Computed values

Mg₂Si₂As₃P (C2, no. 5) by DFT-LDA (remark: doubtful: it includes the strain energy of another functional's geometry) => alloy formation enthalpy from the I-42d parent compounds MgSiP₂ and MgSiAs₂ 1.939 meV per atom
MgSiAsP (I2₁2₁2₁, no. 24) by WC => alloy formation enthalpy from the I-42d parent compounds MgSiP₂ and MgSiAs₂ 4.097 meV per atom